Q: What does r2SCAN+U give for Ta2VO6 (P-31m, #162)?
A: The electron eff. mass (ab plane) is 3.5 m₀ and the electron effective mass along [001] is 5.6 m₀.

Q: What does r2SCAN+rVV10 give for AlSbSe3 (Cmc21, #36)?
A: The conduction-band effective mass along b is 0.63 m₀, the effective electron mass in the a direction is 0.80 m₀ and the electron effective mass along [001] is 4.0 m₀.

Q: What does r2SCAN+rVV10 give for sodium stannate trihydrate (Na2Sn(OH)6) (R-3, #148)?
A: The electron eff. mass (ab plane) is 0.44 m₀ and the electron effective mass along [001] is 0.50 m₀.

Q: What does r²SCAN give for Tl2PtS2 (Pbam, #55)?
A: The electron effective mass along [001] is 0.25 m₀, the conduction-band effective mass along b is 0.60 m₀ and the effective electron mass in the a direction is 0.74 m₀.

Q: What does r2SCAN+rVV10 give for Na3Er2BiTe6 (C2/m)?
A: The effective mass of electrons at an angle of 20° to the normal of the ab plane is 0.64 m₀, the conduction-band effective mass along b is 0.92 m₀ and the electron effective mass at 20° from the a axis is 0.93 m₀.

Task: estimate the r2SCAN+rVV10 result for C15H10O6Zn (P2/c, #13).
Answer: electron effective mass along [001] 7.9 m₀, conduction-band effective mass along b 25 m₀ and effective electron mass along a* 34 m₀

Q: What does r2SCAN+rVV10 give for Rb3Sr2NpS6 (C2/m, #12)?
A: The conduction-band effective mass along b is 2.6 m₀, the electron effective mass at 3° from the a axis is 6.7 m₀ and the effective mass of electrons at an angle of 3° to the normal of the ab plane is 18 m₀.

Task: estimate the r²SCAN result for Ce3Ti2N6 (I4/mmm).
Answer: electron eff. mass (ab plane) 3.5 m₀